First-principles data

Formula  Symmetry  System  Functional  Remark  Mean density of states in a window of roughly ±0.2 eV centred on EF [states/eV per atom]
ZnMo4SiC2  P-6m2  with the lattice vectors of Mo4ZnGaC2  DFT (PBEsol)  doubtful: the average over energy may be far from the value at the Fermi level itself, and can even change the other way  0.487